Simulation summary

- ZrAs2O7 (space group P21/c, no. 14): r²SCAN net magnetization 0.00 μB/atom
- Ca2Pd6BH (space group Fm-3m, no. 225): r²SCAN enthalpy of formation -0.64 eV per atom